At the DFT-PBEsol level, a free-standing 2D crystal of Si5GeP6 (remark: doubtful: the result may have an error that comes from the set-up or the analysis) shows an EA of 4.04 eV.
At the PBE+D3 level, a (010) slab of CuK2As [Cmcm, orthorhombic] (slab thickness = 19.1 Å) (remark: doubtful: it includes the strain energy of another functional's geometry) shows a specific surface energy of 0.89 J/m2.
According to DFT (LDA), a free-standing 2D crystal of In6Te3Se2S [Cm, monoclinic] (2-layer slab) has a theoretical band-gap energy of 0.64 eV.
According to PBE+D3(BJ), substitutional indium on the zinc site (In(Zn)) in SnZnAs2 [P-4m2, tetragonal] (on 1 of 8 sublattice sites) (remark: doubtful: it includes the strain energy of another functional's geometry) has a ΔE_sub of 0.43 eV.